Calculated properties

Experiment gives TiCo (Pm-3m) a band gap of 0 eV (a metal, no gap). Within LDA, TiCo [Pnma, no. 62] is found to have a calculated bandgap energy of 0.00 eV.
Within HSE06, CuPd6AuSn4 [P-3m1] is found to have a calculated bandgap energy of 0.00 eV.
Within HISS+SOC, CaPtH4 [Immm, no. 71] is found to have a calculated bandgap energy of 2.00 eV.
A (100)-oriented surface of VCoPtPd [I-4m2, no. 119] (d_slab = 3.7 Å) was studied in GGA-PBEsol (remark: doubtful), where its calculated bandgap energy equals 0.00 eV.